Simulation summary

Q: What does WC give for tetragonal Br6Cs2CuSb (P4/mmm)?
A: The energy of formation is -1.25 eV per atom.

Task: estimate the PBE+D3(BJ) result for monoclinic BiSbTe3 (Cm).
Answer: energy of formation -0.12 eV per atom

Task: estimate the PET-MAD-S 1.6 (machine-learned potential) result for LuYOsMg (F-43m).
Answer: energy of formation -0.22 eV per atom

Task: estimate the PET-OMat-S (machine-learned potential) result for cubic Al2CoIr (Fm-3m).
Answer: energy of formation -0.79 eV per atom

Task: estimate the LDA result for Sn2GeSi5 (Pm).
Answer: energy of formation 0.13 eV per atom

Task: estimate the SevenNet-l3i5 (machine-learned potential) result for monoclinic Ag2NbO6Ta (C2).
Answer: energy of formation -1.87 eV per atom

Task: estimate the PET-OMAD-S (machine-learned potential) result for monoclinic diphosphorus triselenide (P2Se3) (P21/c) (remark: doubtful: it includes the strain energy of another functional's geometry).
Answer: energy of formation 0.05 eV per atom

Task: estimate the r2SCAN result for rhombohedral CdO6Rb2Se2 (R-3m).
Answer: energy of formation -1.44 eV per atom

Q: What does PBEsol give for LiAsSe2 (C2/m)?
A: The energy of formation is -0.55 eV per atom.

Task: estimate the PBE result for cubic Laves phase Au2Na.
Answer: energy of formation -0.38 eV per atom

Task: estimate the LAK result for In4As3Sb (P3m1) (remark: doubtful: it includes the strain energy of another functional's geometry).
Answer: energy of formation -0.39 eV per atom

Q: What does PBEsol give for tetragonal Ce3Hg (I4/mmm)?
A: The energy of formation is -0.10 eV per atom.

Q: What does LDA give for a nanosheet of indium(II) selenide (InSe)?
A: The energy of formation is -0.45 eV per atom.

Q: What does PBEsol give for orthorhombic AgAu2In (Amm2)?
A: The energy of formation is -0.14 eV per atom.

Q: What does PBE+U give for orthorhombic CdCoO6Ti2 (Pmc21)?
A: The energy of formation is -2.58 eV per atom.

Task: estimate the PET-OMat-S (machine-learned potential) result for monoclinic AlGaN3Y (Cm).
Answer: energy of formation -1.16 eV per atom

Q: What does PBEsol give for tetragonal Cl2Cu3O4Sr2 (I4/mmm) (remark: doubtful: it includes the strain energy of another functional's geometry)?
A: The energy of formation is -1.57 eV per atom.

Task: estimate the LDA result for YTlGe (Cmcm).
Answer: energy of formation -0.48 eV per atom

Task: estimate the TPSS result for orthorhombic H2Mg2O5Si (Imm2) (remark: doubtful: it includes the strain energy of another functional's geometry).
Answer: energy of formation -2.28 eV per atom

Task: estimate the PBE result for rhombohedral B3C3Ce (R3m) (remark: doubtful: it includes the strain energy of another functional's geometry).
Answer: energy of formation -0.13 eV per atom

Task: estimate the PBEsol result for GaAlN2 (P3m1) (P3m1 order with 33% unlike pairs).
Answer: energy of formation -1.07 eV per atom

Task: estimate the PBEsol result for InGaS3 (R32).
Answer: energy of formation -0.55 eV per atom

Task: estimate the vdW-DF2 result for hexagonal C2PbTi4Zn (P-6m2).
Answer: energy of formation -0.55 eV per atom

Task: estimate the PET-MAD-S 1.6 (machine-learned potential) result for Cd2AgAl (F-43m).
Answer: energy of formation 0.13 eV per atom